At the HSE level, Ti₂SnO₅ (space group Pbam) shows a calculated VBM–CBM gap of 1.87 eV.

According to DD-RSH-CAM with r²SCAN's spin-orbit coupling, HgZn₂Si₃As₆ (space group Pna2₁) has a calculated VBM–CBM gap of 1.56 eV.

According to HSE, Zn2Al2S5 (space group P21) has a calculated VBM–CBM gap of 4.28 eV.

According to DD-RSH-CAM with spin-orbit coupling, N-Nb2O5 (space group C2/m) has a calculated VBM–CBM gap of 4.01 eV. In the lab, Nb2O5 (phase not stated) shows a band gap of 3.49 eV.

At the r²SCAN+rVV10 level, Cs4Na3CaSbTe3 (space group P21/m) shows a calculated VBM–CBM gap of 1.81 eV.

At the GW (G0W0 from r²SCAN) level, Na₂Sc₂SnS₆ (space group C2/m) (start: r²SCAN) shows a calculated VBM–CBM gap of 2.73 eV.

At the HSE06 with spin-orbit coupling level, ordered Mg₀.₂₅Zn₀.₇₅Po (space group P-43m) shows a calculated VBM–CBM gap of 0.00 eV.

According to r²SCAN, La3In2Ga3O12 (space group Ia-3d) has a calculated VBM–CBM gap of 3.48 eV.